crystal & symmetry & method & remark & energy relative to the P-6m2 structure [meV/atom] \\
\hline
SrAuBi & R3m & r2SCAN+SOC & doubtful: it includes the strain energy of another functional's geometry & -1.63 \\